Computed values

HSE06 gives CoPd2K2S4 (110) (Fmmm) (10.5 Å thin film) a valence band maximum below the vacuum level of 4.6 eV.